Computed values

Calculations on initially bare rutile SnO2(110), after replacing 1.6 O per nm² by S (1.29 nm² cell) with r2SCAN+rVV10 (remark: from a provisional projection; sensitive to the slab's thickness) yield an average ICOHP of the S-Sn bonds for added S coordinated to 2 Sn of -5.46 eV and an average covalent bond order ICOBI between S and Sn for newly added S bonded to 2 Sn of 0.80.